Task: estimate the transition-state theory on HSE06-D3(BJ)//r²SCAN+rVV10 result for the reaction butanal → C4H7O* + H* (as an enolate) on amorphous WO3 with 4.1 OH per nm² (a model of tungsten's native oxide) (1.46 nm² cell, gas at 10 Pa) (remark: r2SCAN+rVV10 missed its lab check on sticking probabilities; a lower path may exist; one patch of a glass that a learned potential made; the product can fall back, so it assumes a further step that takes 1 s; with estimated vibrations).
Answer: log10(net TOF / s⁻¹) at 150 °C, without competing reactions -13.9, log10(net TOF / s⁻¹) at 250 °C, without competing reactions -14.1, log10(net TOF / s⁻¹) at 350 °C, without competing reactions -14.2 and log10(net TOF / s⁻¹) at 450 °C, without competing reactions -14.2

Task: estimate the transition-state theory on r²SCAN+rVV10 result for the reaction Ru(EtCp)2 → C14H17Ru* + H* (by C-H scission; Ru(EtCp)2 = bis(ethylcyclopentadienyl)ruthenium) at a full inhibitor layer of (dimethylamino)trimethylsilane (bound by SiMe3(NMe2) → SiC5H14N* + ½ H2; 1.9 per nm²), less one molecule per cell, on clean Ru(0001) (cell footprint 1.57 nm², gas pressure set to 10 Pa) (remark: not checked against measurements; an unconfirmed saddle; assumes that the H is carried off; with estimated vibrations).
Answer: log10(net TOF / s⁻¹) at 150 °C, without competing reactions 4.2, log10(net TOF / s⁻¹) at 250 °C, without competing reactions 4.1 and log10(net TOF / s⁻¹) at 350 °C, without competing reactions 4.1